Calculated properties

| formula | space group | case | theory | remark | result | measured |
|---|---|---|---|---|---|---|
| monoclinic P₄O₃S₃ | #5 | - | optB88-vdW | doubtful: it includes the strain energy of another functional's geometry | E_form -0.89 eV per atom | - |
| MoSeTe | - | 2D form, ΔL/L0 = +1.5% along the in-plane direction orthogonal to a shortest lattice vector, other dimensions clamped | PET-OMat-S (machine-learned potential) | without LO-TO splitting | highest optical phonon frequency at Γ 313 1/cm | - |
| cuprite-type Ag2O | Pn-3m | - | WC | - | frequency of the lowest Γ-point optical mode (negative values denote imaginary frequencies) 34.51 1/cm | - |
| MgCdPb2O4 | I4mm | -0.8% biaxial strain in the (001) plane | rVV10 | - | strain energy Es 1.051 meV per atom; average in-plane stress (tensile positive) -1.147 GPa | - |
| Ca4PdO6 | R-3c | -3.6% biaxial strain in the (0001) plane, other dimensions held | HSE06@PBE | - | calculated band gap Eg 3.61 eV | - |
| arsenic(III) iodide (AsI₃) | - | 2D form, under an in-plane biaxial strain of +2% | HSE06@PBE | - | ionisation energy 6.63 eV | - |
| orthorhombic InGa₂P₂As | #44 | - | GGA-PBEsol | - | length of lattice vector a 3.980 Å; b-axis length 3.997 Å; c-axis length 17.06 Å; mass density 4.787 g/cm3; average nearest-neighbor distance 2.416 Å | - |
| orthorhombic Ni₂PAs | #38 | -1.5% biaxial strain parallel to (001), zero out-of-plane strain | GGA-PBEsol | - | electronic density of states near the Fermi level (within about 0.4 eV) 0.511 states/eV per atom; strain energy Es 7.158 meV per atom; average in-plane stress (tensile positive) -5.916 GPa | - |
| SnIn₂Te₄ | - | 2D form | revPBE | - | electronic density of states near the Fermi level (within about 0.2 eV) 0.248 states/eV per atom | - |
| trigonal YLuO₃ | #156 | +2% biaxial strain parallel to (112̄0), zero out-of-plane strain | GGA-PBE | - | average nearest-neighbor distance 2.266 Å; shortest O–neighbor distance in the first coordination shell 2.170 Å; longest O bond length in the first coordination shell 2.665 Å | - |
| rhombohedral Sr₂F₃Cl | #160 | pressurized to 2 GPa | PBE+D3(BJ) | - | calculated band gap Eg 6.00 eV | - |
| ScPtCdAl | F-43m | - | GGA-PBEsol | - | average volume per atom 17.3 Å3/atom | - |
| germanium monoselenide (GeSe) | - | 2D form | GGA-PBEsol | - | CBM depth below vacuum 3.44 eV | - |
| rock-salt hafnium mononitride | #225 | - | r2SCAN meta-GGA | - | E_form -1.99 eV per atom | formation enthalpy -369.4 kJ/mol (NaCl type) |
| trigonal WMoN₂ | #156 | - | DFT-LDA | doubtful: the k-mesh, or the interpolation on it, may be too coarse | average electron speed at the Fermi level 3.802 10⁵ m/s | - |
| RbPb2I5 | I4/mcm | at 4 GPa | GGA-PBEsol | doubtful | harmonic average of the effective mass of holes over crystal directions 0.814 mₑ | - |
| monoclinic B₈N₇P | #8 | - | PET-MAD-S 1.6 (machine-learned potential) | without LO-TO splitting | highest optical phonon frequency at Γ 1185 1/cm | - |
| HfTiZr2O8 | P-1 | - | r2SCAN meta-GGA | - | length of lattice vector a 4.801 Å; b-axis length 5.730 Å; c-axis length 5.732 Å; mass density 6.124 g/cm3; average nearest-neighbor distance 2.017 Å; shortest O–neighbor distance in the first coordination shell 1.974 Å | - |
| rhombohedral Al₂PAs | #160 | - | PET-OMAD-S (machine-learned potential) | - | frequency of the lowest Γ-point optical mode (negative values denote imaginary frequencies) 79.63 1/cm | - |
| orthorhombic La₃Ti₂N₃O₄ | #71 | - | optB88-vdW | doubtful: it includes the strain energy of another functional's geometry | E_form -2.81 eV per atom | - |
| tetragonal Ba₂HfPbO₆ | #123 | +1% equibiaxial strain in (001) | GGA-PBE | - | frequency of the lowest Γ-point optical mode (negative values denote imaginary frequencies) 60.02 1/cm | - |
| trigonal LaLuSc₂O₆ | #164 | +0.5% equibiaxial strain in (0001) | r2SCAN meta-GGA | - | calculated band gap Eg 3.52 eV | - |
| monoclinic InGaN₂ | #8 | [001] axis strained uniaxially by -3% | r2SCAN+D3(BJ) | - | harmonic average of the effective mass of holes over crystal directions 0.263 mₑ | - |
| trigonal GaInBN₃ | #156 | - | r2SCAN meta-GGA | - | harmonic average of the effective mass of holes over crystal directions 0.471 mₑ | - |